First-principles data

Within GLLB-SC, GaAl2P3 (I-4m2) (at 2 GPa) is found to have a theoretical bandgap energy of 2.65 eV. Within HSE06, orthorhombic In3AlPAs3 (No. 25) (at 2 GPa) is found to have a theoretical bandgap energy of 1.21 eV. CoAsO4 (C2/m) was studied in evGW0@PBEsol, where its theoretical bandgap energy equals 2.88 eV. Within PBEsol, tetragonal Fr2RhF5 (No. 123) is found to have a theoretical bandgap energy of 0.00 eV. cubic TaRh7 (No. 225) was studied in SCAN, where its theoretical bandgap energy equals 0.00 eV. Within PBEsol, tetragonal NaInTe2 (No. 140) is found to have a theoretical bandgap energy of 0.54 eV. Within CAM-B3LYP+SOC, HfThBr8 (I-4m2) (on the lattice of HfThCl8) is found to have a theoretical bandgap energy of 6.22 eV. Within r2SCAN0, monoclinic Sc7InO12 (No. 6) is found to have a theoretical bandgap energy of 5.40 eV. Within HSEsol, rhombohedral ZnHgTi2O6 (No. 146) (-1.2% uniaxial strain along [0001]) is found to have a theoretical bandgap energy of 3.92 eV. Within mBEEF, HgSb2 (P-3m1) is found to have a theoretical bandgap energy of 0.00 eV. Within DD-r2SCANH, tetragonal MgHgSe2 (No. 122) (+2% uniaxial strain along [001], other dimensions held) is found to have a theoretical bandgap energy of 1.94 eV. Within HSE06, LiLa2CuO2S2 (P-4m2) is found to have a theoretical bandgap energy of 3.34 eV.